{"compound": "atomic layer deposition (thermal) of nickel on Ni(111) from the diazabutadiene complex Ni(iPr-dad)2 and then CH3CH2OH", "system": "doses: 10 Pa for 2 s then 100 Pa for 10 s, with 5 s purges, iPr-dad: 1,4-diisopropyl-1,4-diazabutadiene", "method": "a mean-field microkinetic model on rev-vdW-DF2 (worse than guessing on published processes)", "remark": "this model missed its lab check; may miss an oxide, with no Hubbard U; the model has no sink for the precursor's carbon, so any that stays limits growth; no growth of Ni, with solid C favoured; that may be false, as this functional puts deposition too far uphill", "net Ni deposition per ALD cycle at 100 °C [atoms/nm²]": 0.00, "net Ni deposition per ALD cycle at 200 °C [atoms/nm²]": 0.00, "net Ni deposition per ALD cycle at 300 °C [atoms/nm²]": 0.00, "net Ni deposition per ALD cycle at 400 °C [atoms/nm²]": 0.00}
{"compound": "thermal ALD of Ni2Si on Ni-terminated δ-Ni2Si(100) (axes b < a < c) from Ni(EtCp)2, then Si2H6", "system": "doses: 10 Pa for 2 s then 100 Pa for 10 s, with 5 s purges", "method": "a mean-field microkinetic model on rev-vdW-DF2 (worse than guessing on published processes)", "remark": "this model missed its lab check; growth from the precursor alone may be false; the model has no sink for the precursor's carbon, so any that stays limits growth; saturation is unsure, as dense layers rebuild the surface; by-products leave only because the model's crowding weakens their binding; unlimited, CVD-like growth from an endless supply of gas, off the film's composition, with solid C favoured; not yet steady", "net Ni deposition per ALD cycle at 400 °C [atoms/nm²]": 1.8, "net Si deposition per ALD cycle at 400 °C [atoms/nm²]": 3.6}
{"compound": "NiSi grown by thermal ALD on Ni/Si-terminated NiSi(111) with a Ni(EtCp)2 → Si3H8 cycle", "system": "doses: 10 Pa for 2 s then 100 Pa for 10 s, with 5 s purges", "method": "a mean-field microkinetic model on optB88-vdW//rev-vdW-DF2 (worse than guessing on published processes)", "remark": "this model missed its lab check; growth from the precursor alone may be false; the model has no sink for the precursor's carbon, so any that stays limits growth; unlimited, CVD-like growth from an endless supply of gas, off the film's composition, with solid C favoured; the amount may depend on the film's assumed reach", "net Ni deposition per ALD cycle at 300 °C [atoms/nm²]": 46, "net Si deposition per ALD cycle at 300 °C [atoms/nm²]": 92, "net Ni deposition per ALD cycle at 400 °C [atoms/nm²]": 71, "net Si deposition per ALD cycle at 400 °C [atoms/nm²]": 140}
{"compound": "thermal ALD of NiSi2 on Si-terminated NiSi2(111) from NiCp2, then SiH2I2", "system": "doses: 10 Pa for 2 s then 100 Pa for 10 s, with 5 s purges", "method": "a mean-field microkinetic model on rev-vdW-DF2 (worse than guessing on published processes)", "remark": "this model missed its lab check; growth from the precursor alone may be false; the model has no sink for the precursor's carbon, so any that stays limits growth; some by-products' volatility is assumed; self-limited growth, with solid SiC favoured", "net Ni deposition per ALD cycle at 400 °C [atoms/nm²]": 3.3, "net Si deposition per ALD cycle at 400 °C [atoms/nm²]": 6.5}